Simulation summary

r2SCAN+rVV10 and r2SCAN predicts that Ag2HgGeTe2S2 in C2 has a 11 component of the elastic stiffness tensor in Voigt notation of 58.8 GPa, a 12 component of the elastic stiffness tensor in Voigt notation of 35.6 GPa, a 13 component of the elastic stiffness tensor in Voigt notation of 28.8 GPa, a 22 component of the elastic stiffness tensor in Voigt notation of 52.5 GPa, a 23 component of the elastic stiffness tensor in Voigt notation of 36.9 GPa and a 33 component of the elastic stiffness tensor in Voigt notation of 60.4 GPa. r2SCAN+U and HSE06 gives Sr2V3O9 in Cc a 11 component of the elastic stiffness tensor in Voigt notation of 175 GPa, a 12 component of the elastic stiffness tensor in Voigt notation of 54.9 GPa, a 13 component of the elastic stiffness tensor in Voigt notation of 68.7 GPa, a 22 component of the elastic stiffness tensor in Voigt notation of 191 GPa, a 23 component of the elastic stiffness tensor in Voigt notation of 62.9 GPa and a 33 component of the elastic stiffness tensor in Voigt notation of 104 GPa. r2SCAN predicts that LaO$_{4}$Y in Cm has a 44 component of the elastic stiffness tensor in Voigt notation of 67.3 GPa, a 55 component of the elastic stiffness tensor in Voigt notation of 79.4 GPa, a 66 component of the elastic stiffness tensor in Voigt notation of 63.9 GPa, a 15 component of the elastic stiffness tensor in Voigt notation of -14.3 GPa, a 25 component of the elastic stiffness tensor in Voigt notation of 9.9 GPa and a 35 component of the elastic stiffness tensor in Voigt notation of 21.4 GPa. r2SCAN+U and HSE06 gives O$_{7}$Si$_{2}$VZr in C2 a 44 component of the elastic stiffness tensor in Voigt notation of 97.9 GPa, a 55 component of the elastic stiffness tensor in Voigt notation of 94.9 GPa, a 66 component of the elastic stiffness tensor in Voigt notation of 68.5 GPa, a 15 component of the elastic stiffness tensor in Voigt notation of -14.1 GPa, a 25 component of the elastic stiffness tensor in Voigt notation of 36.9 GPa and a 35 component of the elastic stiffness tensor in Voigt notation of 16.2 GPa. r2SCAN gives svyatoslavite (CAS2) a 44 component of the elastic stiffness tensor in Voigt notation of 52.7 GPa, a 55 component of the elastic stiffness tensor in Voigt notation of 40.1 GPa, a 66 component of the elastic stiffness tensor in Voigt notation of 52.4 GPa, a 15 component of the elastic stiffness tensor in Voigt notation of -0.9 GPa, a 25 component of the elastic stiffness tensor in Voigt notation of 0.8 GPa and a 35 component of the elastic stiffness tensor in Voigt notation of 4.6 GPa. r2SCAN+rVV10 and r2SCAN gives BeMgTe$_{2}$ in Pmn2$_{1}$ a 44 component of the elastic stiffness tensor in Voigt notation of 30.4 GPa, a 55 component of the elastic stiffness tensor in Voigt notation of 28.2 GPa and a 66 component of the elastic stiffness tensor in Voigt notation of 14.1 GPa. r2SCAN+rVV10 and r2SCAN gives Bi$_{4}$STe$_{5}$ in Cm a 46 component of the elastic stiffness tensor in Voigt notation of 9.4 GPa. r2SCAN predicts that InSScSe in R3m has a 11 component of the elastic stiffness tensor in Voigt notation of 78.9 GPa, a 12 component of the elastic stiffness tensor in Voigt notation of 20.4 GPa, a 13 component of the elastic stiffness tensor in Voigt notation of 9.6 GPa, a 33 component of the elastic stiffness tensor in Voigt notation of 50.5 GPa, a 44 component of the elastic stiffness tensor in Voigt notation of 11.6 GPa and a 14 component of the elastic stiffness tensor in Voigt notation of -1.0 GPa. r2SCAN predicts that Ge$_{2}$N$_{2}$O in Cmc2$_{1}$ has a 44 component of the elastic stiffness tensor in Voigt notation of 105 GPa, a 55 component of the elastic stiffness tensor in Voigt notation of 36.8 GPa and a 66 component of the elastic stiffness tensor in Voigt notation of 47.2 GPa. r2SCAN gives AsAuO$_{4}$ in I$\bar{4}$ a 11 component of the elastic stiffness tensor in Voigt notation of 193 GPa, a 12 component of the elastic stiffness tensor in Voigt notation of -35.4 GPa, a 13 component of the elastic stiffness tensor in Voigt notation of 42.9 GPa, a 33 component of the elastic stiffness tensor in Voigt notation of 60.9 GPa, a 44 component of the elastic stiffness tensor in Voigt notation of 30.8 GPa and a 66 component of the elastic stiffness tensor in Voigt notation of 27.5 GPa. r2SCAN+rVV10 and r2SCAN gives MgCaBaSb2 in No. 36 a 11 component of the elastic stiffness tensor in Voigt notation of 83.5 GPa, a 12 component of the elastic stiffness tensor in Voigt notation of 34.0 GPa, a 13 component of the elastic stiffness tensor in Voigt notation of 21.0 GPa, a 22 component of the elastic stiffness tensor in Voigt notation of 70.1 GPa, a 23 component of the elastic stiffness tensor in Voigt notation of 14.6 GPa and a 33 component of the elastic stiffness tensor in Voigt notation of 58.8 GPa. r2SCAN predicts that O$_{9}$Se$_{3}$Te in Cc has a 44 component of the elastic stiffness tensor in Voigt notation of 27.3 GPa, a 55 component of the elastic stiffness tensor in Voigt notation of 25.9 GPa, a 66 component of the elastic stiffness tensor in Voigt notation of 22.3 GPa, a 15 component of the elastic stiffness tensor in Voigt notation of 3.2 GPa, a 25 component of the elastic stiffness tensor in Voigt notation of 11.1 GPa and a 35 component of the elastic stiffness tensor in Voigt notation of -6.8 GPa. r2SCAN predicts that epsilon-oxovanadium(V) phosphate in Cc has a 46 component of the elastic stiffness tensor in Voigt notation of -8.1 GPa. r2SCAN gives Al$_{4}$CuGaSe$_{8}$ in P$\bar{4}$2m a 11 component of the elastic stiffness tensor in Voigt notation of 70.2 GPa, a 12 component of the elastic stiffness tensor in Voigt notation of 41.3 GPa, a 13 component of the elastic stiffness tensor in Voigt notation of 30.8 GPa, a 33 component of the elastic stiffness tensor in Voigt notation of 65.0 GPa, a 44 component of the elastic stiffness tensor in Voigt notation of 32.4 GPa and a 66 component of the elastic stiffness tensor in Voigt notation of 46.1 GPa. r2SCAN predicts that RbBe2B2O4(BO3) in Pmn21 has a 11 component of the elastic stiffness tensor in Voigt notation of 181 GPa, a 12 component of the elastic stiffness tensor in Voigt notation of 43.9 GPa, a 13 component of the elastic stiffness tensor in Voigt notation of 55.0 GPa, a 22 component of the elastic stiffness tensor in Voigt notation of 111 GPa, a 23 component of the elastic stiffness tensor in Voigt notation of 32.8 GPa and a 33 component of the elastic stiffness tensor in Voigt notation of 163 GPa. r2SCAN+rVV10 and r2SCAN gives Al$_{3}$AsSe$_{3}$ in Cm a 46 component of the elastic stiffness tensor in Voigt notation of 6.2 GPa.